{"compound": "IrMo2Rh", "space_group": "P4/mmm, no. 123", "system": "ε_biax = +0.8% in the (001) plane", "method": "DFT-HSE06", "mean atomic volume [A^3/atom]": 14.5}
{"compound": "C3Si4Sn3", "space_group": "R3m, no. 160", "system": "ε_biax = +2% in the (0001) plane", "method": "r2SCAN+SOC", "remark": "doubtful", "N(E) within ~0.2 eV of EF [states/eV per atom]": 0.104, "strain energy [meV atom⁻¹]": 7.594}